Q: What does LAK + Boltzmann transport with a constant mean free path give for LaPtGa (Pnma) (r2SCAN structure, axes b < a < c) (remark: the same calculation in r2SCAN missed its lab check; the mean Hall coefficient's sign depends on the scattering that is assumed)?
A: The ordinary Hall effect (OHE) coefficient in a weak a-axis magnetic field at 295 K (negative for electrons) is -0.448 ×10⁻¹⁰ m³/C, the low-field ordinary Hall constant at 295 K for a field applied along the b direction (positive if hole-like) is -3.72 ×10⁻¹⁰ m³/C, the normal Hall coefficient at 295 K in a weak magnetic field parallel to c (negative for n-type conduction) is -2.10 ×10⁻¹⁰ m³/C and the direction-averaged ordinary low-field Hall coefficient R$_H$ at 295 K (negative for electrons) is -2.09 ×10⁻¹⁰ m³/C.

Task: estimate the LAK + defect scattering theory result for the point defect Ru$_{Zr}$ in Al$_3$Zr (I4/mmm) (D0_23 structure) (remark: not checked against measurements).
Answer: average residual resistivity per at.% over crystal directions, dilute limit 61.5 μΩ cm per at.%

When O2Ru (P42/mnm) is measured, the formation enthalpy is -305 kJ/mol.
Q: What does PBEsol on rescaled r2SCAN geometries give for O$_2$Ru (P4$_2$/mnm) (remark: run without spin, though r2SCAN would give the crystal moments)?
A: The E$_{form}$ is -1.11 eV per atom.

Task: estimate the rev-vdW-DF2 result for the surface step SiH$_4$* + F* ⟶ SiH$_3$* + HF* on NbSi$_2$(10-12) terminated by Si.
Answer: d$_{TS}$(Si-H), breaking bond 2.25 Å, forming H-F bond distance at the TS 1.11 Å, absolute value of the transition-state imaginary frequency, frozen slab 581 cm-1, net atomic Bader charges summed over the adsorbate in the transition state -0.79 e and ΔZPE‡ (forward) -0.10 eV

Q: What does RPBE give for interfacial Al in the Rh(111)/SiO$_2$(0001) coincidence interface (crystalline SiO$_2$, α-quartz structure, O-terminated) (interfacial solute density of one atom per 0.81 nm², 13:4 surface cells in coincidence at 13.9°, SiO$_2$ side strained by -1.5% and -1.5%) (remark: the same calculation in r2SCAN missed its lab check; an idealized interface, with no sites tried inside the SiO2; a lower, rearranged form isn't counted; the fracture surfaces are metastable; the bare oxygen-rich face may have a lower form)?
A: The Rice-Wang embrittlement energy per solute atom, signed negative for embrittlers and positive for cohesion enhancers, solute ending up on the Rh fracture surface is 1.23 eV.

Q: What does r2SCAN+rVV10 give for the reaction Ti(NMe2)3* → Ti(NMe2)2* + NMe2* (further dissociation; following Ti(NMe2)4 → Ti(NMe2)3* + NMe2*; the grafted Ti is bonded to three Ru of the surface) on bare Ru(0001) (1.01 nm² cell) (remark: not checked against measurements)?
A: The net energy change on reaction, ΔE is 0.58 eV and the reaction energy for forming the product at the most favorable site found is 0.28 eV.

Q: What does CCSD(T)//ωB97X-D3(BJ) give for gaseous C2F3Br (name: bromotrifluoroethylene) (remark: not checked against measurements)?
A: The adiabatic electron affinity EA_ad is 0.61 eV and the VDE (anion) is 2.73 eV.

Task: estimate the DFT-r2SCAN result for an O atom (bonded to 2 In and 1 Zn; to 1 In, 1 Ga and 1 Zn without the defect; 2.52 Å from the defect) at an O vacancy holding one H (charge -1; as H on metal; the missing O was bonded to 1 In, 1 Ga and 1 Zn; nearest metals Zn at 1.8 Å, In at 1.8 Å, In at 2.8 Å, In at 2.9 Å and Ga at 3.1 Å) in amorphous In-Ga-Zn-O (In:Ga:Zn = 4:2:3) (remark: such values missed their lab check; a learned potential made the glass; metals trap two of the electrons, and in HSE06 such forms are almost never as stable as charge +1).
Answer: nuclear quadrupole coupling constant C_Q of ¹⁷O 1.79 MHz and EFG asymmetry parameter η 0.21

Task: estimate the DFT-r2SCAN result for Cu at the Σ5 (210)[001] symmetric tilt grain boundary in fcc Ir (substituting for Ir 1.9 Å from the boundary plane, one solute atom per 0.83 nm²) (remark: this method missed its lab check).
Answer: segregation energy from substitutional solution in bulk iridium (negative when the solute is bound) 0.01 eV

Q: What does HSE06 on r2SCAN+rVV10 geometries give for an antiparallel bilayer of GaS on H-MoTe2 in AbA BaaB stacking (registry given bottom first, anions in caps, strained to a shared lattice constant a) (remark: not checked against measurements)?
A: The energy of the valence band top at K measured from the vacuum level above is -5.212 eV, the proportion of the valence-band-edge state localised in layer 1 from the bottom is 100 %, the proportion of the valence-band-edge state localised in layer 2 from the bottom is 0.00 %, the conduction band minimum at K relative to the top vacuum level is -3.746 eV, the layer 1 character of the conduction-band minimum (bottom layer = 1) is 100 % and the layer 2 character of the conduction-band minimum (bottom layer = 1) is 0.00 %.

Q: What does detailed balance with unit sticking on RPBE//rev-vdW-DF2 give for MoO$_2$Br* on Si-terminated Mo$_3$Si(110) (remark: the same calculation in rev-vdW-DF2 missed its lab check on binding energies)?
A: The log10 of the desorption rate constant in s⁻¹ at 200 °C is -10.6, the log10 of the desorption rate constant in s⁻¹ at 300 °C is -5.4 and the log10 of the desorption rate constant in s⁻¹ at 400 °C is -1.8.

Task: estimate the rev-vdW-DF2//r2SCAN+rVV10 result for the etch step (*Si)2(*SiH)SiF + HF(g) → (*Si)(*SiH)SiF2 + *SiH (HF breaking the Si-Si back bond; biaxially strained by -2%) on (100) silicon with a 2×1 dimer reconstruction and every dimer atom singly H-terminated (1.14 nm² slab model) (remark: not checked against measurements).
Answer: ΔE$_{ads}$ prior to reaction (< 0 when bound) -0.34 eV and energy of the product state with respect to the non-interacting reactants -0.67 eV

Task: estimate the r2SCAN on HSE06 geometries result for Al on Ga's site next to interstitial N in wurtzite GaN (P63mc) (charge +2, spin 1/2, about C1 symmetry, nucleus: Ga with 4 N at 1.88 to 2.12 Å, 2.62 Å from the atom with the most spin) (remark: the isotropic part lacks core polarization; in a test radical the isotropic part was over 25% off the all-electron value).
Answer: gallium-69 contact hyperfine constant 52.9 MHz and axial hyperfine coupling constant b of ⁶⁹Ga (with A∥ = a + 2b) 13.0 MHz

Task: estimate the PBEsol ΔSCF on r2SCAN geometries result for F on O's site next to interstitial F in monoclinic ZrO2 (P21/c) (charge 0, on the O site with 3 Zr at 2.05 to 2.16 Å, atom: F with 3 Zr at 2.20 to 2.35 Å, 1 F at 2.24 Å and 5 O at 2.39 to 2.63 Å, part of the defect) (remark: such values missed their lab check, which had only other elements).
Answer: F 1s BE shift referenced to the fluorine-on-oxygen defect with charge +1 -0.98 eV

Q: What does r2SCAN+rVV10 give for a single Se atom on a freestanding h-BN monolayer with one N vacancy (relaxed defect has out-of-plane asymmetry, one face labeled upper, at the transition state for passing through it)?
A: The ω$_{max}$ of the guest (harmonic, fixed sheet) is 413 cm-1, the 2nd highest guest harmonic frequency in the rigid-sheet approximation is 394 cm-1 and the harmonic wavenumber of the guest with the sheet held still (3rd highest mode, negative if imaginary) is -116 cm-1.

Q: What does HSE06+rVV10 on r2SCAN+rVV10 geometries give for one antimony atom on an unsupported hexagonal BN monolayer with a 21.8° tilt boundary of five- and seven-membered rings, with N-N bonds (remark: not checked against measurements)?
A: The out-of-plane diffusion barrier across the sheet from the top side, from the landing site is 4.21 eV and the E$_a$ for penetration of the sheet from below, from the landing site is 4.22 eV.

Q: What does transition-state theory on optB88-vdW//r2SCAN+rVV10 give for the reaction NH2* + Hacac → acac* + NH3 (Hacac = acetylacetone (enol)) on a-Si$_3$N$_4$ surface bearing 4.3 NH$_2$ groups and 4.3 NH groups per nm² (surface cell area 1.16 nm², p = 10 Pa) (remark: r2SCAN+rVV10 missed its lab check on sticking probabilities; a higher saddle may lie on the way; an upper limit; its edge-sharing tetrahedra may be unusually reactive; one patch of a glass that a learned potential made; the slab has a lower form)?
A: The common logarithm of the net per-site reaction rate in s⁻¹ at 150 °C, competition from other reactions ignored is -2.7, the common logarithm of the net per-site reaction rate in s⁻¹ at 250 °C, competition from other reactions ignored is -2.5, the common logarithm of the net per-site reaction rate in s⁻¹ at 350 °C, competition from other reactions ignored is -2.4 and the common logarithm of the net per-site reaction rate in s⁻¹ at 450 °C, competition from other reactions ignored is -2.2.

Q: What does r2SCAN-D4//ωB97X-D3(BJ) give for gaseous CoO2⁻ (quintet, anion of: cobalt dioxide) (remark: the singlet is spin-contaminated, so the true gap may differ much)?
A: The electronic energy of the singlet state with respect to the quintet state is 0.02 eV.

Task: estimate the HISS result for the point defect W$_{Hf}$ in HfO$_4$Zr (Pc) (total magnetization (μB): 2 for q = -2, 1 for q = -3) (remark: one charge is never the lowest (negative U); from an extrapolated curve; such values missed their lab check).
Answer: structural relaxation energy of the q = -3 state from the atomic positions of the q = -2 state 1.51 eV and electron–phonon coupling strength (Huang–Rhys factor) in charge state -3, from the geometry of charge state -2 70

Q: What does DFT-PBEsol give for the (3 3 1) surface of CoSi$_2$ (structure: fluorite (C1), reconstruction: none, vicinal to: (111), terrace termination: full Si-Co-Si layer, edge termination: lowest in PBEsol energy at mid-range μ, least coordinated atom: Co (CN 6), composition: stoichiometric) (remark: not checked against measurements)?
A: The surface formation energy is 1.95 J/m2.

Task: estimate the DFT-r2SCAN result for the intrinsic I$_1$ fault on the (0001) plane in Zr (P6$_3$/mmc) (ε$_⊥$ = −3% (tension positive), energies as enthalpies at the resulting constant normal stress) (remark: not checked against measurements).
Answer: fault energy per unit area 191 mJ/m²

Q: What does DFT-r2SCAN give for a-InGaZnO (In:Ga:Zn = 2:1:3) with one O atom replaced by N (O site originally coordinated by two Zn at 1.98 and 2.08 Å and two In at 2.17 and 2.22 Å) (remark: a learned potential made the glass; not checked against measurements, and a related check on crystals missed; one site in one model)?
A: The (+/−) thermodynamic transition level above the valence band edge is 0.51 eV.

Task: estimate the HISS result for V$_{O}$-V$_{Si}$ in α-quartz O$_2$Si (spin state with total moment 0 μB for defect charge +2 and 1 μB for defect charge +1, metastable form of the defect at charge +1) (remark: one charge is never the lowest (negative U)).
Answer: ΔQ (+2/+1) 3.49 amu^½ Å and maximum atomic displacement between charge states +2 and +1 0.48 Å

Task: estimate the r2SCAN+rVV10 result for InMe3 adsorbed on a free monolayer of WS2 (undissociated, 0.72 molecules/nm²) (remark: not checked against measurements).
Answer: adsorption energy (negative if bound) -0.56 eV